{"formula": "InGaZnO4 quenched into the amorphous state at 270 K ps⁻¹", "case": "O atom (bonded to 2 Ga and 1 Zn at 1.81 to 1.93 Å), defect-free, quenched sample 8", "xc": "LAK on r2SCAN geometries", "remark": "such values missed their lab check; a learned potential made the glass", "oxygen-17 quadrupolar coupling C_Q [MHz]": 5.31}